We ran r2SCAN on the (0001) face of hexagonal MoPb₂ (P6₂22) (7.6-Å-thick slab) and found that its surface energy is 0.78 J/m2.
We ran RPBE on the (10-10) surface of wurtzite BP (P63mc) (13.9 Å film) (remark: doubtful: it includes the strain energy of another functional's geometry) and found that its surface energy is 1.47 J/m2.